PBEsol on HSE06 geometries predicts that oxygen-site selenium (SeO) in cubic indium(III) oxide (charge +1, spin 1/2, about C1 symmetry, nucleus: Se with 1 O at 2.36 Å and 4 In at 2.42 to 2.90 Å, part of the defect and with the most spin) (remark: this charge is never the stable one; the isotropic part lacks core polarization; in a test radical the isotropic part was over 25% off the all-electron value) has a Fermi contact hyperfine parameter a of ⁷⁷Se of 320 MHz and a uniaxial hyperfine parameter (A∥ − A_iso)/2 of selenium-77 of 201 MHz.